| Formula | Space group | System | Functional | Remark | Result | lab value |
|---|---|---|---|---|---|---|
| ordered Hf₀.₇₅Ti₀.₂₅Se₂ | - | neutral vacancy on the Hf sublattice (site 2 of 2) in a sheet, 36-atom supercell, referenced to the pure elements | r²SCAN | - | defect formation energy 8.14 eV | - |
| Ra2TeF2 | I4/mmm | (100) surface, 8.9 Å film | HSE06 | - | calculated smallest direct gap 0.946 eV | - |
| CoPdNi3 | Cm | - | GAM | - | density of states within about 0.4 eV of the Fermi level 1.321 states/eV per atom; spin polarisation near the Fermi level -74.56 %; largest spin moment on one atom 1.894 μB | - |
| Rb3PtH5 | P4/mbm | Ga substituting for Pt, 1 in 4 | vdW-DF-cx | doubtful: it includes the strain energy of another functional's geometry | substitution energy 2.33 eV | - |
| Ba2RhAgN | P4/mmm | - | GGA-PBEsol | - | bulk modulus 63 GPa | - |
| PtTeSe₄ | C2/m | two-dimensional (2D) nanosheet, 1-layer | LDA | - | electron affinity 4.86 eV | - |
| MgVO3 | Cmcm | Mo substituting for Mg, 16.7% Mo | GGA-PBEsol | - | net spin moment of the cell 8.001 μB; largest spin moment on one atom 1.576 μB | - |
| La₈GeSe₄S₃ | R3̄m | Br on the Se site (site 2 of 2), 12.5% Br doping | r²SCAN | - | lattice constant a 8.529 Å; lattice constant c 21.20 Å; mean distance from the doped site to its 6 nearest neighbours 3.206 Å; change in volume per atom 0.281 % | - |
| ordered Sc₀.₆₂₅In₀.₃₇₅N | Fmm2 | neutral vacancy on the Sc sublattice (site 4 of 4), 32-atom supercell, referenced to the pure elements | GGA-PBEsol | doubtful | defect formation energy 9.24 eV | - |
| In2O3 | R-3 | (11-20) surface, 11.1 Å film | HSE03 | - | calculated band gap 2.17 eV | bulk In2O3 (cubic bixbyite, Ia-3): band gap 2.9 eV (indirect) |
| HfNb₆Mo₂ | - | (001)-oriented film, slab thickness of about 9 Å, indexed in the ordered cell, Nb atoms nearest the surface replaced with Ta | GGA-PBEsol | - | work function 3.80 eV | - |
| MgHgZnTe₃ | Cm | (010)-oriented surface, 4.5 Å thick layer | BEEF-vdW | - | ionization energy 5.65 eV | - |
| CsRbCaH₄ | Cmcm | - | r²SCAN | - | energy of formation -0.44 eV/atom | - |
| Mg2Au4AgAl | R-3m | (11-20) surface, 11.4 Å film | r²SCAN | - | calculated band gap 0.00 eV | - |
| InGaAsSb | Cm | (010)-oriented surface, 4.3 Å thick layer | LDA | - | ionization energy 5.14 eV | - |
| Hf₂NiP | P1̄ | As on the P site, site fraction 1/8 | BEEF-vdW | doubtful: it includes the strain energy of another functional's geometry | substitution energy 0.86 eV | - |